rutile tin dioxide (P4_2/mnm), Sb-vacancy pair (Sb(Sn)–V(Sn)), charge -2, spin 1/2, about C1 symmetry, nucleus: Sb with 6 O at 1.88 to 2.07 Å, part of the defect, 5.11 Å from the atom with the most spin by r2SCAN on HSE06 geometries (remark: not fully relaxed; the isotropic part lacks core polarization; in a test radical the isotropic part was over 25% off the all-electron value) => isotropic ¹²¹Sb hyperfine coupling constant -1.07 MHz, ¹²¹Sb dipolar hyperfine coupling T (A∥ = a_iso + 2T) 0.14 MHz